1. cubic perovskite lanthanum orthochromite: r²SCAN+U electron density of states mass 0.99 m_e, effective density of conduction states at 300 K 2.5e+19 per cm³, distance to the next conduction band of its spin 0.00 eV, hole mass 3.2 m_e, hole density of states mass 14 m_e, effective density of valence states at 300 K 1.3e+21 per cm³
2. NaCoH2BP2O9 (space group P2_1/c): r²SCAN+U electron density of states mass 20 m_e, effective density of conduction states at 300 K 2.3e+21 per cm³, distance to the next conduction band of its spin 0.00 eV, distance to the conduction bottom of the other spin 1.26 eV, hole mass 19 m_e, hole density of states mass 8.0 m_e
3. NaCa4F10 (space group C2/m): r2SCAN meta-GGA electron density of states mass 13 m_e, effective density of conduction states at 300 K 1.1e+21 per cm³, hole mass 2.6 m_e, hole density of states mass 2.8 m_e, effective density of valence states at 300 K 1.2e+20 per cm³, distance to the next valence band of its spin 0.05 eV
4. Cs2LaPrS4 (space group P2/m): r²SCAN+rVV10 electron density of states mass 1.0 m_e, effective density of conduction states at 300 K 2.6e+19 per cm³, distance to the next conduction band 0.02 eV, hole mass 1.4 m_e, hole density of states mass 2.9 m_e, effective density of valence states at 300 K 1.2e+20 per cm³
5. LaAc3Al4O12 (space group R-3m): r2SCAN meta-GGA electron density of states mass 0.86 m_e, effective density of conduction states at 300 K 2e+19 per cm³, distance to the next conduction band 0.00 eV, hole mass 1.8 m_e, hole density of states mass 7.8 m_e, effective density of valence states at 300 K 5.4e+20 per cm³
6. RbPaAs2O6 (space group R-3): r2SCAN meta-GGA electron density of states mass 45 m_e, effective density of conduction states at 300 K 7.7e+21 per cm³, distance to the next conduction band 0.32 eV, hole mass 3.1 m_e, hole density of states mass 9.2 m_e, effective density of valence states at 300 K 7e+20 per cm³
7. K3GdV2O8 (space group P2_1/m): r2SCAN meta-GGA electron density of states mass 7.4 m_e, effective density of conduction states at 300 K 5e+20 per cm³, distance to the next conduction band of its spin 0.00 eV, distance to the conduction bottom of the other spin 0.03 eV, hole mass 10 m_e, hole density of states mass 10 m_e
8. NaCo2F5 (space group Cmcm): r²SCAN+U electron density of states mass 25 m_e, effective density of conduction states at 300 K 3.1e+21 per cm³, distance to the next conduction band of its spin 0.00 eV, hole density of states mass 44 m_e, effective density of valence states at 300 K 7.2e+21 per cm³, distance to the next valence band of its spin 0.00 eV